DFT results

(100)-oriented ScPtPdZn surface (space group I$\bar{4}$m2), 6.1 Å slab by PBEsol => surface energy per unit area 1.7 J/m²
Sr$_2$AsI (space group R$\bar{3}$m) by HSE06 => lattice parameter a 4.618 angstrom, lattice parameter c 23.60 angstrom, volumetric mass density 4.311 g cm⁻³, average distance from each atom to its closest neighbor 3.207 angstrom, shortest interatomic distance 3.085 angstrom
(100)-oriented NaAg$_2$Cl$_3$ surface (space group I4/mmm), 5.8 Å slab by HSE06 => surface energy per unit area 0.3 J/m²
HfSn$_2$S$_3$Se$_3$ (space group P3m1) by r²SCAN+D3(BJ) => calculated width of the largest electronic gap close to E$_F$ 0.925 eV, calculated HOMO-LUMO gap 0.925 eV
YCoAl2 (space group Cmcm), (001) surface, 14.0 Å film by r²SCAN+rVV10+SOC => D(E) averaged from about 0.2 eV below to about 0.2 eV above E$_F$ 0.645 states/eV per atom
SnCo$_3$Ge$_2$ (space group P6/mmm), neutral germanium vacancy (V$_{Ge}$), 36-atom supercell by PBEsol => D(E) averaged from about 0.4 eV below to about 0.4 eV above E$_F$ 0.811 states/eV per atom
Cu₄MoTaTi₆ (space group I4/mmm) by PBEsol => enthalpy of formation 0.0 eV/atom
La$_2$Pd$_4$As$_3$P (space group P$\bar{4}$m2), neutral arsenic on the palladium site (As$_{Pd}$) (site 2 of 3), relative to the pure elements, supercell of 40 atoms by r2SCAN => formation enthalpy 1.8 eV